Calculations on hexagonal Co₂Gd₂I (P6₃/mmc, No. 194) with DFT (r2SCAN) yield a ρ_calc of 7.80 g/cm^3, a decomposition energy (negative if stable) of -32 meV/atom, a cohesive energy of 4.33 eV/atom and a density of states at the Fermi energy of 0.90 per eV per atom. Calculations on Zr6Pd16Ga7 (Fm-3m) with DFT (r2SCAN) yield a ρ_calc of 9.69 g/cm^3, a decomposition energy (negative if stable) of 13 meV/atom, a cohesive energy of 4.90 eV/atom and a density of states at the Fermi energy of 0.57 per eV per atom. Calculations on rhombohedral Al₂Fe₃Nb₃ (R3̄m, No. 166) with DFT (r2SCAN) yield a ρ_calc of 7.10 g/cm^3, a decomposition energy (negative if stable) of 48 meV/atom, a cohesive energy of 5.27 eV/atom and a density of states at the Fermi energy of 0.71 per eV per atom. With DFT (r2SCAN), we obtain for hexagonal TaHf₂NaN₄ (P6₃/mmc, No. 194) a ρ_calc of 10.76 g/cm^3, a decomposition energy (negative if stable) of 33 meV/atom and a cohesive energy of 6.67 eV/atom. When CdSnP2 (I-42d) is measured, the density is 4.85 g/cm³ (chalcopyrite, 298 K, X-ray). Calculations on chalcopyrite cadmium tin phosphide with r²SCAN+rVV10 yield a ρ_calc of 4.82 g/cm^3, a decomposition energy (negative if stable) of -31 meV/atom and a cohesive energy of 3.14 eV/atom. Calculations on monoclinic Ni₂Co₂MoNb₃Si₄ (Pm, No. 6) with DFT (r2SCAN) yield a ρ_calc of 7.61 g/cm^3, a decomposition energy (negative if stable) of 11 meV/atom, a cohesive energy of 5.85 eV/atom and a density of states at the Fermi energy of 0.45 per eV per atom. With DFT (r2SCAN), we obtain for orthorhombic Bi₆Rh₂Ni (Pnnm, No. 58) a ρ_calc of 11.41 g/cm^3, a decomposition energy (negative if stable) of 26 meV/atom, a cohesive energy of 3.38 eV/atom and a density of states at the Fermi energy of 0.29 per eV per atom. Measurements on SiO2 (low-tridymite) find a density of 2.26 g/cm³ (298 K). Measurements on SiO2 (quartz, P3121) find a cohesive energy of 446 kcal/mol (298 K). With r²SCAN+rVV10, we obtain for orthorhombic silica (Cmc2₁, No. 36) a ρ_calc of 1.99 g/cm^3, a decomposition energy (negative if stable) of 31 meV/atom and a cohesive energy of 6.53 eV/atom.